According to HSE06 on r2SCAN geometries, a Zn atom (bonded to 4 O; 2.43 Å from the defect) at interstitial H (charge +1; as a hydroxyl; nearest metals Zn at 2.4 Å, In at 2.7 Å, In at 2.9 Å, Zn at 2.9 Å and In at 2.9 Å) in amorphous InGaZnO4 (remark: such values missed their lab check; a learned potential made the glass; includes a lasting rearrangement of the glass) has a quadrupole coupling C_Q of ⁶⁷Zn of 10.4 MHz.